Calculated properties

## Sr6LiMgPd6 in C2/m
DFT (r2SCAN) results
bulk modulus B0: 45 GPa

## Sn3CuO4, P substituting for O (next to 4 Sn) in a sheet, 1 in 16
DFT-LDA results
density of states N(E) averaged over approximately EF ± 0.4 eV: 0.391 states/eV per atom

## AlNiSc in P-62m
MACE-MPA-0 (machine-learned potential) results
remark: without LO-TO splitting
highest optical phonon frequency at Γ: 310 1/cm

## ZnAl in P4/mmm, Mg substituting for Zn, 1 in 16
DFT (r2SCAN) results
density of states N(E) averaged over approximately EF ± 0.4 eV: 0.314 states/eV per atom